DFT results

Ba2La4SO7 in No. 160; r2SCAN+SOC; volume per atom 21.6 A^3/atom
In2GaAl2N5 in No. 160, uniaxial [1-100] strain of +2%; r2SCAN meta-GGA; volume per atom 12.7 A^3/atom